Compound & Case & Method & Remark & Result \\
\hline
wurtzite AlN with Mg on 25% of the cation sites and Ta on 12.5% of the cation sites & (0001) film at -3% biaxial strain, one quasi-random Al30Mg12Ta6N48 cell, uniform polarization reversal through the layered hexagonal structure & r²SCAN & the same calculation in r2SCAN+rVV10 missed its lab check; real films switch at far lower fields & intrinsic coercive field from max. dE/dP along the path, forward switching 38.4 MV/cm; backward intrinsic coercive field (maximum-slope estimate from the switching path) 36.5 MV/cm \\
polar orthorhombic (Pca21) Hf0.5Zr0.5O2 with uncompensated vacancies on 3.12% of the O sites & (001) film at -2% biaxial strain, one quasi-random Hf16Zr16O62 cell, single domain, axis 1 the long one and 3 along the polarization as counted from fluorite & r2SCAN+rVV10 & - & clamped-ion piezoelectric constant e33 0.69 C m⁻²; ionic contribution to the piezoelectric coefficient e33 -1.97 C m⁻²; clamped-ion C33 437 GPa \\
gas-phase ion-pair formation e⁻ + WCl4(OiPr)2 → WCl3(OiPr)2⁺ + Cl⁻ + e⁻ & - & B2GP-PLYP-D3(BJ)//ωB97X-D3(BJ) & not checked against measurements & thermochemical threshold E$_{th}$(0 K) 6.20 eV \\
α-quartz SiO$_2$ & gallium–sulfur defect pair ($\mathrm{Ga_{Si}}$–$\mathrm{S_{O}}$), charge +2, spin 1/2, about C1 symmetry, nucleus: O with 2 Si at 1.59 to 1.63 Å, 3.85 Å from the atom with the most spin & r2SCAN on HSE06 geometries & - & electric quadrupole interaction constant eQV_zz/h of O-17 -5.44 MHz; site spin magnetisation (Voronoi-cell integration) 0.004 electrons \\